Simulation summary

r2SCAN predicts that Cd4OF6 [P42/nmc] (metal: Li) has a cathodic limit vs. Li of 2.59 V and a gravimetric lithium storage capacity in the initial reduction step of 277 mAh/g.

r²SCAN+rVV10 gives SnTe2S6 [P-3] (metal: Li) a cathodic limit vs. Li of 2.42 V and a gravimetric lithium storage capacity in the initial reduction step of 126 mAh/g.

r2SCAN gives Cr2SbAsO6 [R3] (metal: Li) a cathodic limit vs. Li of 2.65 V and a gravimetric lithium storage capacity in the initial reduction step of 76 mAh/g.

r2SCAN gives Li2MgTiO4 [P4/nmm] (metal: Li) a cathodic limit vs. Li of 0.31 V, a gravimetric lithium storage capacity in the initial reduction step of 71 mAh/g, an oxidative stability limit versus lithium of 3.48 V and a first-step Li extraction capacity of 357 mAh/g.